gaseous CHFClBr, name: bromochlorofluoromethane | ωB97M-V//ωB97X-D3(BJ) | C 2p share of the extra electron's orbital in the fragmented anion 66 % | Cl 3p share of the extra electron's orbital in the fragmented anion 12 % | F 2p share of the extra electron's orbital in the fragmented anion 9 % | C 2s share of the extra electron's orbital in the fragmented anion 7 % | share of the extra electron's orbital in the fragmented anion that lies outside the free atoms' occupied shells 6 % | root-mean-square radius of the extra electron's orbital in the fragmented anion 1.3 Å
gaseous Pt(CO)2(NCMe), name: (acetonitrile)dicarbonylplatinum | ωB97M-V//ωB97X-D3(BJ) | C 2p share of the extra electron's orbital in the fragmented anion 64 % | O 2p share of the extra electron's orbital in the fragmented anion 23 % | share of the extra electron's orbital in the fragmented anion that lies outside the free atoms' occupied shells 13 % | root-mean-square radius of the extra electron's orbital in the fragmented anion 2.4 Å
gaseous CH2I2, name: diiodomethane | ωB97M-V//ωB97X-D3(BJ) | C 2p share of the extra electron's orbital in the fragmented anion 84 % | I 5p share of the extra electron's orbital in the fragmented anion 13 % | root-mean-square radius of the extra electron's orbital in the fragmented anion 1.4 Å